Simulation summary

According to DFT-r2SCAN, Mn_Ge (site 1 of 2) in Pd2Ge (#157) (1 in every 9 substituted) has a lattice constant a of 6.829 Å, a lattice constant c of 3.355 Å, a mean distance from the doped site to its 9 nearest neighbours of 2.608 Å and a change in volume per atom of 0.172 %. According to DFT-r2SCAN, Sc2Cu2In (P4/mbm) (remark: doubtful: the k-mesh, or the interpolation on it, may be too coarse) has a lattice constant a of 7.181 Å and a lattice constant c of 3.474 Å. At the DFT-r2SCAN level, RuNi8 (#139) shows a lattice constant a of 7.475 Å, a lattice constant c of 3.540 Å, a density of 9.581 g/cm³, a mean distance to the nearest neighbour of 2.471 Å and a shortest distance between two atoms of 2.457 Å. At the DFT-r2SCAN level, Co_Hg in zincblende mercuric selenide (#216) (1 in every 27 substituted) shows a lattice constant a of 6.160 Å, a mean distance from the doped site to its 4 nearest neighbours of 2.441 Å and a change in volume per atom of -1.215 %.